First-principles data

Crystal; Symmetry; Case; Functional; Result; experiment
In2GaAl3P6; P3m1; -; Hartree-Fock; calculated minimum direct band gap 7.870 eV; -
wurtzite ZnO; -; biaxial ε∥ = -0.75%, (10-10) plane; HSE06 hybrid DFT; calculated minimum direct band gap 2.515 eV; unstrained ZnO (P63mc): band gap 3.2 eV (bulk)
LiBSiS4; I-4; -; HSE06 hybrid DFT; calculated minimum direct band gap 4.058 eV; -
FrLiHgS2; I-4m2; +0.75% [110]/[001] shear strain; DFT-LDA; calculated minimum direct band gap 0.930 eV; -
PtTeI2; P21/m; -; evGW@r2SCAN; calculated minimum direct band gap 1.707 eV; -
Rb2LiBi; Cmcm; -; DD-PBE0; calculated minimum direct band gap 1.193 eV; -
CaWO4; I41/a; +2% uniaxial strain along [001]; optB88-vdW; calculated minimum direct band gap 3.875 eV; -
Pb3CdS2Se2; R3m; -; HSE06 hybrid DFT; calculated minimum direct band gap 1.005 eV; -
NaLi2BiI6; R3; +3% biaxial strain in the (0001) plane; DD-RSH-CAM+SOC; calculated minimum direct band gap 2.900 eV; -
NaYO2; I41/amd; -; HSE06 hybrid DFT; calculated minimum direct band gap 5.989 eV; -
HgZn4Te5; R3m; at 0.5 GPa; HSE06 hybrid DFT; calculated minimum direct band gap 1.319 eV; -
Li3MoO3F3; R3; at 6 GPa; HSE06 hybrid DFT; calculated minimum direct band gap 5.793 eV; -
Al3BN2P2; P-4m2; at a pressure of 12 GPa; PBE0-1/3; calculated minimum direct band gap 2.360 eV; -
Cs2PbCl2At2; I4/mmm; ε = +2% along [110], all other strain components zero; HSE06 hybrid DFT; calculated minimum direct band gap 3.060 eV; -
B2Al4P5As; P3m1; +1.5% biaxial strain parallel to (0001), zero out-of-plane strain; HSE06 hybrid DFT; "calculated minimum direct band gap 1.363 eV; E_strained − E_unstrained 5.482 meV/atom; avg. in-plane stress (+ = tension) 3.177 GPa"; -
BaBi2Al2O7; R32; -0.75% biaxial strain in the (0001) plane; r2SCAN meta-GGA; calculated minimum direct band gap 3.925 eV; -